First-principles data

Within DFT-PBEsol, a neutral Al vacancy (next to 2 As and 2 Sb) in InAl3As3Sb [Amm2] (32-atom cell, from the pure elements) is found to have a defect formation energy of 2.83 eV.

Within MACE-MPA-0 (machine-learned potential), a neutral Te vacancy (next to 2 Ba and 4 Sr) in BaSrTe2 [P4/mmm] (32-atom cell, from the pure elements) is found to have a defect formation energy of 3.59 eV.

A neutral Zn-on-Al antisite in LaPd4ZnAl2 [R-3m, #166] (vs. pure elements, 32 atoms/cell) was studied in PET-OMat-S (machine-learned potential), where its defect formation energy equals 0.68 eV.

The neutral C vacancy (next to 6 V) in Ta3V2C5 [R-3m, #166] (vs. pure elements, 40 atoms/cell) was studied in PET-OMat-S (machine-learned potential), where its defect formation energy equals -0.65 eV.

The neutral Pb vacancy (site 3 of 3) in Pb5SnS6 [C2/m, #12] (vs. pure elements, 36 atoms/cell) was studied in DFT-PBEsol (remark: doubtful), where its defect formation energy equals 1.63 eV.

The neutral Sr vacancy in SrCa2YPt [P4/mmm, #123] (vs. pure elements, 30 atoms/cell) was studied in DFT-HSE06 (remark: doubtful: it includes the strain energy of another functional's geometry), where its defect formation energy equals 0.92 eV.

Within r2SCAN+D3(BJ), a neutral Y-on-Sc antisite (site 2 of 2) in Y3Sc2In2N7 [R3m] (42-atom cell, from the pure elements) is found to have a defect formation energy of 0.29 eV.

Within SevenNet-0 (machine-learned potential), the neutral Si vacancy (site 1 of 12) in SnSi6 [Cm, #8] (42-atom supercell, Sn-rich conditions) (remark: doubtful: a label or description may not fit the structure that was computed) is found to have a defect formation energy of 0.22 eV.

Within DFT (LDA), a neutral V vacancy (site 2 of 2) in VSb2Se4 [C2/m] (28-atom cell, from the pure elements) (remark: doubtful: it includes the strain energy of another functional's geometry) is found to have a defect formation energy of 0.22 eV.

A neutral As-on-Sb antisite (next to 4 In) in In5Al2As4Sb3 [Cm, #8] (vs. pure elements, 28 atoms/cell) was studied in AM05 (remark: doubtful: it includes the strain energy of another functional's geometry), where its defect formation energy equals -0.32 eV.

Within DFT-HSE06, a neutral Ga vacancy in YRhGa [Pnma] (24-atom cell, from the pure elements) (remark: doubtful: it includes the strain energy of another functional's geometry) is found to have a defect formation energy of 2.48 eV.

Within DFT-PBEsol, the neutral Ir vacancy (site 2 of 3) in La2Ir4CuGa3 [P-4m2, #115] (vs. pure elements, 30 atoms/cell) is found to have a defect formation energy of 1.32 eV.